DFT results

Within r2SCAN, ScRhAl (Pnma, No. 62) is found to have a real part of the dielectric function at 633 nm of 1.2 and an ε$_2$ at 633 nm of 18.

Within r2SCAN, IrPd$_2$Pt (P4mm, No. 99) is found to have a real part of the dielectric function at 633 nm of -26 and an ε$_2$ at 633 nm of 25.

Within r2SCAN, Ta$_3$VFe$_2$ (P4/mmm, No. 123) is found to have a real part of the dielectric function at 633 nm of 2.4 and an ε$_2$ at 633 nm of 32.

AgHf$_4$S$_8$ (F$\bar{4}$3m, No. 216) was studied in r2SCAN, where its real part of the dielectric function at 633 nm equals 8.3 and its ε$_2$ at 633 nm equals 0.65.

Pd$_8$Ge$_2$Si (C2/m, No. 12) was studied in r2SCAN, where its real part of the dielectric function at 633 nm equals -3.2 and its ε$_2$ at 633 nm equals 21.

Within r2SCAN, BaAu$_2$Al (P6$_3$/mmc, No. 194) is found to have a real part of the dielectric function at 633 nm of -4.8 and an ε$_2$ at 633 nm of 9.7.

Within r2SCAN, SrRhGa2 (R-3m) is found to have a real part of the dielectric function at 633 nm of -3.7 and an ε$_2$ at 633 nm of 8.1.

La$_4$As$_2$TeSe (P2/m, No. 10) was studied in r2SCAN+rVV10, where its real part of the dielectric function at 633 nm equals 6.3 and its ε$_2$ at 633 nm equals 1.4.